Simulation summary

Ge<sub>3</sub>Si<sub>11</sub> [Imm2, orthorhombic], pressurized to 1.5 GPa; GFN1-xTB (tight binding); hole conductivity effective mass (directional harmonic mean): 0.275 m₀
rock-salt HfN [Fm-3m], -1% uniaxial strain along [001]; GGA-PBE (remark: without LO-TO splitting); top zone-centre optical mode: 516 cm⁻¹
SnZrPb<sub>2</sub>O<sub>6</sub> [Pmm2, orthorhombic], +1% (001) biaxial strain, out-of-plane dimension fixed; GGA-PBE; electron effective mass m*: 0.46 m₀
Na2CdSnTe4 [I-42m]; HSE06@PBE; computed smallest valence-to-conduction band gap at the same k-point: 1.049 eV
hafnium titanate [I-4m2, tetragonal], (001) in-plane biaxial strain of +2.4%; GGA-PBEsol (remark: without LO-TO splitting); top zone-centre optical mode: 630 cm⁻¹
CaBaH<sub>4</sub> [Pmn2<sub>1</sub>, orthorhombic]; PBEsol+D3(BJ) (remark: doubtful: it includes the strain energy of another functional's geometry); formation energy: -0.59 eV per atom
Ni<sub>2</sub>Pd<sub>2</sub>SiGe<sub>3</sub> [Pm, monoclinic], (001) in-plane biaxial strain of -1%; r2SCAN+rVV10; electronic DOS in a window of about ±0.2 eV centered on the Fermi energy: 0.316 states/eV per atom
Fe<sub>4</sub>NaAs<sub>12</sub> [Im-3, cubic]; GGA-PBE; V/N: 17.2 Å3/atom
chalcopyrite zinc germanium diarsenide, uniaxial strain ∥ [001]: -1%; GGA-PBE; avg. transverse strain ε<sub>T</sub>: 0.317 %
β-dimagnesium diphosphate [C2/m, monoclinic], +1.6% (001) biaxial strain, out-of-plane dimension fixed; PBE+D3(BJ); computed band-gap energy: 5.20 eV
PbHgAuP<sub>2</sub> [Cm, monoclinic], uniaxial strain ∥ [001]: -3.6%, transverse dimensions constant; GGA-PBE; electronic DOS in a window of about ±0.2 eV centered on the Fermi energy: 0.371 states/eV per atom
tantalum(III) nitride [P6<sub>3</sub>mc, hexagonal]; DFT-LDA; electronic DOS in a window of about ±0.2 eV centered on the Fermi energy: 0.215 states/eV per atom